First-principles data

r²SCAN predicts that an O atom (bonded to 1 In and 2 Ga; 2.96 Å from the defect) at an O vacancy holding two H (charge +2; as one H on metal and a hydroxyl; the missing O was bonded to 2 In and 1 Ga; nearest metals Ga at 1.8 Å, In at 2.1 Å, In at 3.0 Å, Ga at 3.7 Å and Ga at 3.7 Å) in InGaZnO₄ with an amorphous structure (remark: not checked against measurements; a learned potential made the glass; without the cell's charged background, about 0.2 eV higher per unit of positive charge; with the core hole its sign may differ) has an O 1s XPS binding energy shift (initial-state approximation) referenced to the mean of all O sites in the defect-free film of 0.11 eV and an O 1s binding energy shift in the initial-state approximation, relative to the same atom without the defect of 0.11 eV.